First-principles data

formula	symmetry	functional	result
PbZrO4	I41/a	a learned potential, harmonic, on a structure that the potential relaxed and DFT didn't	lowest Γ-point optical phonon frequency from a machine-learned potential (negative if imaginary) 47 cm⁻¹; MLIP highest zone-center phonon frequency without the non-analytical correction 691 cm⁻¹; MLIP-predicted frequency of the softest cell-doubling mode (negative for an unstable mode) 15 cm⁻¹; frequency of the most unstable phonon mode with a machine-learned interatomic potential (negative, or 0 if all modes are stable) 0 cm⁻¹; highest phonon frequency from a machine-learned interatomic potential 723 cm⁻¹; mean phonon frequency ⟨ω⟩ (MLIP) 349 cm⁻¹
cryolite-type Na$_3$TiF$_6$	-	a learned potential, harmonic, on a structure that the potential relaxed and DFT didn't	lowest Γ-point optical phonon frequency from a machine-learned potential (negative if imaginary) 46 cm⁻¹; MLIP highest zone-center phonon frequency without the non-analytical correction 550 cm⁻¹; MLIP-predicted frequency of the softest cell-doubling mode (negative for an unstable mode) -40 cm⁻¹; frequency of the most unstable phonon mode with a machine-learned interatomic potential (negative, or 0 if all modes are stable) -40 cm⁻¹; highest phonon frequency from a machine-learned interatomic potential 601 cm⁻¹